{"compound": "clean TiN(100) surface", "system": "Mo(CO)6 adsorbed on a full inhibitor layer of ethanethiol (bound by EtSH → C2H5S* + ½ H2; 5.0 per nm²), at a gas pressure of 10 Pa, in a 1.78 nm² simulation cell", "method": "transition-state theory on r2SCAN+rVV10", "remark": "not checked against measurements; its electronic state is in doubt; with estimated vibrations", "log10 of the equilibrium fractional coverage by the intact molecule, ignoring reactions (250 °C)": -9.4}
{"compound": "Ru(0001) (clean surface)", "system": "bis(ethylcyclopentadienyl)ruthenium adsorbed on a full inhibitor layer of (diethylamino)trimethylsilane (bound by SiMe3(NEt2) → SiC7H18N* + ½ H2; 1.9 per nm²), at a gas pressure of 10 Pa, in a 1.57 nm² simulation cell", "method": "transition-state theory on r2SCAN+rVV10", "remark": "not checked against measurements; with estimated vibrations", "log10 of the equilibrium fractional coverage by the intact molecule, ignoring reactions (250 °C)": -8.8}
{"compound": "bare a-HfO2", "system": "MoF6 adsorbed, at a gas pressure of 10 Pa, in a 1.19 nm² simulation cell", "method": "transition-state theory on HSE06-D3(BJ)//r2SCAN+rVV10", "remark": "not checked against measurements; a lower, reacted state exists; includes a rearrangement of the surface; one patch of a glass that a learned potential made", "log10 of the equilibrium fractional coverage by the intact molecule, ignoring reactions (250 °C)": 0.0}
{"compound": "bare W(110)", "system": "HfCl4 adsorbed on a full inhibitor layer of (3-aminopropyl)triethoxysilane (bound by APTES → SiC7H18NO2* + C2H5O*; 1.3 per nm²), less one molecule per cell,, 1.48 nm² cell, gas at 10 Pa", "method": "transition-state theory on optB88-vdW//r2SCAN+rVV10", "remark": "not checked against measurements; with estimated vibrations", "log10 of the equilibrium fractional coverage by the intact molecule, ignoring reactions (250 °C)": 0.0}
{"compound": "amorphous SiO2 with 4.1 OH per nm²", "system": "MoO2Cl2 adsorbed on a full inhibitor layer of (dimethylamino)dimethyl(3,3,3-trifluoropropyl)silane (bound by SiMe2(C2H4CF3)(NMe2) + H* → SiC5H10F3* + C2H7N; 2.1 per nm²), less one molecule per cell,, 1.45 nm² cell, gas at 10 Pa", "method": "transition-state theory on HSE06-D3(BJ)//r2SCAN+rVV10", "remark": "not checked against measurements; one patch of a glass that a learned potential made; the slab has a lower form; with estimated vibrations", "log10 of the equilibrium fractional coverage by the intact molecule, ignoring reactions (400 °C)": -8.2}
{"compound": "Cu(111) (clean surface)", "system": "bis(N,N'-diisopropylacetamidinato)cobalt adsorbed, at a gas pressure of 10 Pa, in a 1.48 nm² simulation cell", "method": "transition-state theory on optB88-vdW//r2SCAN+rVV10", "remark": "not checked against measurements; a lower, reacted state exists; the adsorbed molecule has a nearly broken bond", "log10 of the equilibrium fractional coverage by the intact molecule, ignoring reactions (250 °C)": -1.0}